DFT results

rhombohedral-stacked MoSe2 bilayer in the AbA BcB configuration, under a normal load of 4 GPa, stacking sequence read from the bottom, uppercase = anion by optB86b-vdW (remark: not checked against measurements) → VB edge position relative to E_vac on the upper side -5.059 eV, conduction band minimum relative to the top vacuum level -4.170 eV
NbOI2 monolayer (NbOI2 structure type), at +2% strain along the metal-oxygen chain axis with the other axis held, relaxed from a polar start by DFT (LDA) (remark: not checked against measurements) → VB edge position relative to E_vac on the upper side -5.417 eV, conduction band minimum relative to the top vacuum level -4.651 eV
a stack of MoS2, WS2 and WS2 (bottom to top) in AbA BaB AcA stacking, sites lettered from the bottom, anions in capitals, strained to a common lattice by rev-vdW-DF2 (remark: not checked against measurements) → VB edge position relative to E_vac on the upper side -5.501 eV, conduction band minimum relative to the top vacuum level -4.457 eV
a parallel bilayer of GaSe in AbbA BccB stacking, sites lettered from the bottom, anions in capitals by HSE06 on r²SCAN+rVV10 geometries (remark: not checked against measurements) → VBM energy at 0.14 of the way from Γ to K, with the vacuum level above the slab set to zero -5.987 eV, projected weight of the highest-energy valence band state on layer 1 from the bottom 49 %, projected weight of the highest-energy valence band state on layer 2 from the bottom 51 %, energy of the conduction band bottom at the zone centre with the top-side vacuum level set to zero -3.523 eV, layer-resolved CBM weight (layer 1, numbered bottom to top) 50 %, layer-resolved CBM weight (layer 2, numbered bottom to top) 50 %
bilayer of MoSSe (S-Mo-Se from the bottom) on MoSSe (Se-Mo-S from the bottom) in AbA CbC stacking, site order: bottom to top, uppercase = anion by optB86b-vdW (remark: not checked against measurements) → VB edge position relative to E_vac on the upper side -4.830 eV, conduction band minimum relative to the top vacuum level -3.861 eV
a parallel bilayer of WSe2 in AbA BcB stacking, under a vertical pressure of 0.5 GPa, sites lettered from the bottom, anions in capitals by rev-vdW-DF2 with spin-orbit coupling (remark: not checked against measurements) → Ev(K) vs. top-surface vacuum level -5.087 eV, projected weight of the highest-energy valence band state on layer 1 from the bottom 1 %, projected weight of the highest-energy valence band state on layer 2 from the bottom 99 %, E_CBM(0.56 Γ→K) − E_vac (top side) -4.019 eV, layer-resolved CBM weight (layer 1, numbered bottom to top) 61 %, layer-resolved CBM weight (layer 2, numbered bottom to top) 39 %
7-layer stack of H-MoTe2 in AbA BcB CaC AbA BcB CaC AbA stacking, site order: bottom to top, uppercase = anion by r²SCAN+rVV10 (remark: not checked against measurements) → absolute Γ-point VBM position (referenced to the vacuum above) -5.062 eV, projected weight of the highest-energy valence band state on layer 1 from the bottom 0.00 %, projected weight of the highest-energy valence band state on layer 2 from the bottom 0.00 %, projected weight of the highest-energy valence band state on layer 3 from the bottom 0.00 %, projected weight of the highest-energy valence band state on layer 4 from the bottom 3 %, projected weight of the highest-energy valence band state on layer 5 from the bottom 22 %
a 5-layer stack of BN in Ab Ba Cb Bc Cb stacking, sites lettered from the bottom, anions in capitals by HSE06 on r²SCAN+rVV10 geometries (remark: not checked against measurements) → VBM energy at 0.93 of the way from Γ to K, with the vacuum level above the slab set to zero -6.622 eV, projected weight of the highest-energy valence band state on layer 1 from the bottom 0.00 %, projected weight of the highest-energy valence band state on layer 2 from the bottom 2 %, projected weight of the highest-energy valence band state on layer 3 from the bottom 22 %, projected weight of the highest-energy valence band state on layer 4 from the bottom 43 %, projected weight of the highest-energy valence band state on layer 5 from the bottom 33 %
antiparallel SnSe2/HfSe2 heterobilayer with AbC BaC stacking (SnSe2 on top), site letters run upward, cations lowercase and anions uppercase, layers constrained to equal in-plane lattice constants by DFT (LDA) (remark: not checked against measurements) → VB edge position relative to E_vac on the upper side -5.776 eV, conduction band minimum relative to the top vacuum level -5.452 eV
a parallel bilayer of MgCl2 on H-MoTe2 in AbA CaB stacking, sites lettered from the bottom, anions in capitals, strained to a common lattice by optB86b-vdW (remark: not checked against measurements) → VB edge position relative to E_vac on the upper side -4.902 eV, conduction band minimum relative to the top vacuum level -3.831 eV
vdW stack of 5 MoS2 monolayers ordered AbA/BcB/AbA/BcB/AbA from the bottom up, site order: bottom to top, uppercase = anion by rev-vdW-DF2 with spin-orbit coupling (remark: not checked against measurements) → absolute Γ-point VBM position (referenced to the vacuum above) -5.487 eV, projected weight of the highest-energy valence band state on layer 1 from the bottom 6 %, projected weight of the highest-energy valence band state on layer 2 from the bottom 27 %, projected weight of the highest-energy valence band state on layer 3 from the bottom 35 %, projected weight of the highest-energy valence band state on layer 4 from the bottom 27 %, projected weight of the highest-energy valence band state on layer 5 from the bottom 6 %
AbA-BcB-CaC-stacked WSe2/MoSe2/WSe2 heterotrilayer (bottom layer first), site letters run upward, cations lowercase and anions uppercase, layers constrained to equal in-plane lattice constants by r²SCAN+rVV10 (remark: not checked against measurements) → absolute Γ-point VBM position (referenced to the vacuum above) -5.241 eV, projected weight of the highest-energy valence band state on layer 1 from the bottom 16 %, projected weight of the highest-energy valence band state on layer 2 from the bottom 50 %, projected weight of the highest-energy valence band state on layer 3 from the bottom 34 %, conduction band minimum at K relative to the top vacuum level -4.023 eV, layer-resolved CBM weight (layer 1, numbered bottom to top) 0.00 %
WSSe/WSe2 heterobilayer with AbA BcB stacking (top layer Se-W-S from the bottom up), site letters run upward, cations lowercase and anions uppercase, layers constrained to equal in-plane lattice constants by optB86b-vdW (remark: not checked against measurements) → VB edge position relative to E_vac on the upper side -5.847 eV, conduction band minimum relative to the top vacuum level -4.522 eV
an antiparallel bilayer of HfS2 in AbC AcB stacking, sites lettered from the bottom, anions in capitals by HSE06 on r²SCAN+rVV10 geometries (remark: not checked against measurements) → absolute Γ-point VBM position (referenced to the vacuum above) -6.978 eV, projected weight of the highest-energy valence band state on layer 1 from the bottom 63 %, projected weight of the highest-energy valence band state on layer 2 from the bottom 37 %, conduction band edge at M with respect to the vacuum level above the slab -4.941 eV, layer-resolved CBM weight (layer 1, numbered bottom to top) 28 %, layer-resolved CBM weight (layer 2, numbered bottom to top) 72 %
an α-In2Se3-type monolayer of In2Se3, at -2% biaxial strain, relaxed from a polar start, fourfold metal below and sixfold above by DFT (LDA) (remark: not checked against measurements; another form is lower than the polar one) → VB edge position relative to E_vac on the upper side -6.336 eV, conduction band minimum relative to the top vacuum level -5.557 eV
single-layer GaSe covered by an antiparallel SnS2 monolayer in the AbbA BaC arrangement, site letters run upward, cations lowercase and anions uppercase, layers constrained to equal in-plane lattice constants by optB86b-vdW (remark: not checked against measurements) → VB edge position relative to E_vac on the upper side -6.073 eV, conduction band minimum relative to the top vacuum level -5.502 eV
an antiparallel bilayer of GaS on H-MoTe2 in AbA CbbC stacking, sites lettered from the bottom, anions in capitals, strained to a common lattice by r²SCAN+rVV10 (remark: not checked against measurements) → Ev(K) vs. top-surface vacuum level -5.060 eV, projected weight of the highest-energy valence band state on layer 1 from the bottom 100 %, projected weight of the highest-energy valence band state on layer 2 from the bottom 0.00 %, conduction band minimum at K relative to the top vacuum level -3.931 eV, layer-resolved CBM weight (layer 1, numbered bottom to top) 100 %, layer-resolved CBM weight (layer 2, numbered bottom to top) 0.00 %
3-layer stack of GaS in AbbA BaaB AbbA stacking, site order: bottom to top, uppercase = anion by DFT (LDA) (remark: not checked against measurements) → VB edge position relative to E_vac on the upper side -5.922 eV, conduction band minimum relative to the top vacuum level -4.186 eV
antiparallel bilayer of InSe in AbbA CbbC stacking, site order: bottom to top, uppercase = anion by r²SCAN+rVV10 (remark: not checked against measurements) → VBM energy at 0.15 of the way from Γ to K, with the vacuum level above the slab set to zero -5.928 eV, projected weight of the highest-energy valence band state on layer 1 from the bottom 50 %, projected weight of the highest-energy valence band state on layer 2 from the bottom 50 %, energy of the conduction band bottom at the zone centre with the top-side vacuum level set to zero -4.421 eV, layer-resolved CBM weight (layer 1, numbered bottom to top) 50 %, layer-resolved CBM weight (layer 2, numbered bottom to top) 50 %
AbA BaC-stacked antiparallel heterobilayer of HfS2 on H-MoTe2, site letters run upward, cations lowercase and anions uppercase, layers constrained to equal in-plane lattice constants by rev-vdW-DF2 (remark: not checked against measurements; rough, as the gap is nearly or fully closed) → VB edge position relative to E_vac on the upper side -5.432 eV, conduction band minimum relative to the top vacuum level -5.421 eV
2D heterojunction of monolayer SnSe2 and polar α-In2Se3-structured monolayer In2S3, 1×1 polar layer strained to the 1×1 SnSe2 lattice, with its polarization and tetrahedrally coordinated side toward the overlayer by r²SCAN+rVV10 (remark: not checked against measurements) → VBM energy at 0.21 of the Γ→M path referenced to the vacuum level above -5.704 eV, projected weight of the highest-energy valence band state on layer 1 from the bottom 100 %, projected weight of the highest-energy valence band state on layer 2 from the bottom 0.00 %, conduction band edge at M with respect to the vacuum level above the slab -5.225 eV, layer-resolved CBM weight (layer 1, numbered bottom to top) 3 %, layer-resolved CBM weight (layer 2, numbered bottom to top) 97 %
MoSSe/MoSe2 heterobilayer with AbA BcB stacking (top layer S-Mo-Se from the bottom up), site letters run upward, cations lowercase and anions uppercase, layers constrained to equal in-plane lattice constants by rev-vdW-DF2 with spin-orbit coupling (remark: not checked against measurements) → absolute Γ-point VBM position (referenced to the vacuum above) -4.803 eV, projected weight of the highest-energy valence band state on layer 1 from the bottom 52 %, projected weight of the highest-energy valence band state on layer 2 from the bottom 48 %, conduction band minimum at K relative to the top vacuum level -4.009 eV, layer-resolved CBM weight (layer 1, numbered bottom to top) 0.00 %, layer-resolved CBM weight (layer 2, numbered bottom to top) 100 %
180°-twisted HfSe2 bilayer with AbC AcB stacking, under a normal load of 1 GPa, stacking sequence read from the bottom, uppercase = anion by rev-vdW-DF2 (remark: not checked against measurements) → VB edge position relative to E_vac on the upper side -5.578 eV, conduction band minimum relative to the top vacuum level -5.169 eV
2D heterojunction of monolayer MoSe2 and polar α-In2Se3-structured monolayer Ga2Se3, 30°-twisted 2×2-on-√3×√3 heterostructure, misfit strain in the polar layer, its octahedral side in contact, its dipole directed away from MoSe2 by rev-vdW-DF2 with spin-orbit coupling (remark: not checked against measurements) → valence band maximum relative to the vacuum above (at K in the supercell's folded zone) -5.447 eV, projected weight of the highest-energy valence band state on layer 1 from the bottom 1 %, projected weight of the highest-energy valence band state on layer 2 from the bottom 99 %, vacuum-aligned CBM (top-surface vacuum, supercell Γ) -5.074 eV, layer-resolved CBM weight (layer 1, numbered bottom to top) 90 %, layer-resolved CBM weight (layer 2, numbered bottom to top) 10 %